Simulation summary

the gas-phase reaction cyclo[CH(CH(CH3)2)CH2CH2CH(CH3)CH2CH2] → cyclo[CH(CH3)CH2CH2CH(CHCH3)CH2CH2] + CH3 | PBE0-D3(BJ) (remark: not checked against measurements) | enthalpy of reaction at 298 K 344.9 kJ/mol | molar reaction entropy at 298 K, 1 bar 193 J/(mol K)
gas-phase reaction Fe(iPr-amd)3 + H2O → Fe(OH)(iPr-amd)2 + HiPr-amd, iPr-amd: N,N'-diisopropylacetamidinato | r²SCAN-D4//PBE0-D3(BJ) (remark: not checked against measurements; a ground state's spin is unsure) | enthalpy of reaction at 298 K 7.6 kJ/mol
gas-phase reaction HfEt(NMe2)3 → HfH(NMe2)3 + C2H4 | ωB97M(2)//PBE0-D3(BJ) (remark: not checked against measurements) | enthalpy of reaction at 298 K 116.6 kJ/mol
gas-phase reaction Al(C2H5)Cl2 → Al(C2H5)Cl + Cl | PBE0-D3(BJ) (remark: not checked against measurements) | enthalpy of reaction at 298 K 482.7 kJ/mol | molar reaction entropy at 298 K, 1 bar 139 J/(mol K)
the gas-phase insertion SnCl4 + SiF2 → Sn(SiClF2)Cl3 | PBE0-D3(BJ)//ωB97X-D3(BJ) | ΔH_rxn at 298 K -186.3 kJ/mol
gas-phase reaction La(OMe)3 + H2O → La(OH)(OMe)2 + MeOH | CCSD(T)//PBE0-D3(BJ) (remark: not checked against measurements) | enthalpy of reaction at 298 K 6.7 kJ/mol
the gas-phase ligand exchange Ir(acac)(CO)2 + BH3 → IrH(CO)2 + BH2OC(CH3)(CHC(CH3)(O)), acac: acetylacetonate | PBE0-D3(BJ)//ωB97X-D3(BJ) (remark: not checked against measurements) | ΔH_rxn at 298 K 1.7 kJ/mol
gas-phase reaction CH3C(CH2)OH → CH2CCH2 + H2O | CCSD(T)//PBE0-D3(BJ) (remark: not checked against measurements) | enthalpy of reaction at 298 K 116.0 kJ/mol
gas-phase reaction Mg(iBu)2 → MgH(iBu) + Me2C=CH2 | CCSD(T)//PBE0-D3(BJ) (remark: not checked against measurements) | enthalpy of reaction at 298 K 87.4 kJ/mol
gas-phase reaction NCCHO → HCN + CO | rev-vdW-DF2//PBE0-D3(BJ) (remark: not checked against measurements) | enthalpy of reaction at 298 K 3.5 kJ/mol
the gas-phase ligand exchange In(CH3)3 + BH3 → InH(CH3)2 + BH2CH3 | PBE0-D3(BJ)//ωB97X-D3(BJ) (remark: not checked against measurements) | ΔH_rxn at 298 K -40.4 kJ/mol
the gas-phase reaction Mo(NtBu)2(OtBu)2 → Mo(NtBu)2(OH)(OtBu) + Me2C=CH2 | r²SCAN-D4//PBE0-D3(BJ) (remark: not checked against measurements) | enthalpy of reaction at 298 K 77.9 kJ/mol
gas-phase protolysis Ni(tmeda)Cl2 + CH3OH → Ni(tmeda)(CH3O)Cl + HCl, tmeda: tetramethylethylenediamine | PBE0-D3(BJ)//ωB97X-D3(BJ) (remark: the same calculation in ωB97M-V missed its lab check on transition metals' reaction enthalpies) | ΔH_rxn at 298 K 105.3 kJ/mol
the gas-phase ligand exchange SiH(CH3)3 + Zn(C2H5)2 → Si(CH2CH3)(CH3)3 + ZnH(C2H5) | ωB97M-V//ωB97X-D3(BJ) (remark: not checked against measurements) | ΔH_rxn at 298 K -30.8 kJ/mol | ΔGr at 1 bar and 100 °C -29.6 kJ/mol | ΔGr at 1 bar and 200 °C -29.9 kJ/mol | ΔGr at 1 bar and 300 °C -30.3 kJ/mol | ΔGr at 1 bar and 400 °C -30.8 kJ/mol
the gas-phase reaction cyclo[C(CH3)(SiH3)CHCHCHCH] → cyclo[C(CH2)CHCHCHCH] + SiH4 | rev-vdW-DF2//PBE0-D3(BJ) (remark: not checked against measurements) | enthalpy of reaction at 298 K 103.6 kJ/mol
gas-phase reaction RuO4 → RuO2 + O2 | PBE0-D3(BJ) (remark: not checked against measurements) | enthalpy of reaction at 298 K 264.9 kJ/mol | molar reaction entropy at 298 K, 1 bar 185 J/(mol K)
gas-phase reaction InH2(iBu) → InH3 + Me2C=CH2 | PBE0-D3(BJ) (remark: not checked against measurements) | enthalpy of reaction at 298 K 91.7 kJ/mol | ΔS of reaction at T = 298 K and p = 1 bar 144 J/(mol K)
gas-phase reaction SiBrCl3 → SiBrCl2 + Cl | rev-vdW-DF2//PBE0-D3(BJ) (remark: not checked against measurements) | enthalpy of reaction at 298 K 428.4 kJ/mol
formation of TaCl4 and CH3Cl from TaCl5 and CH3 via gas-phase abstraction | ωB97M-V//ωB97X-D3(BJ) (remark: this method missed its lab check on transition metals' reaction enthalpies; strong spin-orbit coupling is left out) | ΔH_rxn at 298 K -13.5 kJ/mol | ΔGr at 1 bar and 100 °C -21.9 kJ/mol | ΔGr at 1 bar and 200 °C -23.5 kJ/mol | ΔGr at 1 bar and 300 °C -24.7 kJ/mol | ΔGr at 1 bar and 400 °C -25.7 kJ/mol
gas-phase reaction AlH2Ph → AlH + C6H6 | r²SCAN-D4//PBE0-D3(BJ) (remark: not checked against measurements) | enthalpy of reaction at 298 K 141.9 kJ/mol
oxidative addition step Rh(acac)(CO) (g) + CH3CH2I (g) → Rh(C2H5)(acac)I(CO) (g), acac: acetylacetonate | r²SCAN-D4//ωB97X-D3(BJ) (remark: the same calculation in ωB97M-V missed its lab check on transition metals' reaction enthalpies) | ΔH_rxn at 298 K -192.7 kJ/mol
reaction of TaI5 with SiH4 to form Ta(SiH3)I4 and HI in the gas phase | ωB97M-V//ωB97X-D3(BJ) (remark: not checked against measurements) | ΔH_rxn at 298 K 92.1 kJ/mol | ΔGr at 1 bar and 100 °C 84.3 kJ/mol | ΔGr at 1 bar and 200 °C 81.9 kJ/mol | ΔGr at 1 bar and 300 °C 79.3 kJ/mol | ΔGr at 1 bar and 400 °C 76.6 kJ/mol
gas-phase reaction Si(NEtMe)4 + HF → SiF(NEtMe)3 + HNEtMe | ωB97M(2)//PBE0-D3(BJ) (remark: not checked against measurements) | enthalpy of reaction at 298 K -89.8 kJ/mol
gas-phase reaction Si3H8 → Si(SiH3)2 + H2 | ωB97M-V//PBE0-D3(BJ) | enthalpy of reaction at 298 K 223.6 kJ/mol | ΔG (298 K, 1 bar) 186 kJ/mol | ΔG (500 K, 1 bar) 158 kJ/mol | ΔG (700 K, 1 bar) 130 kJ/mol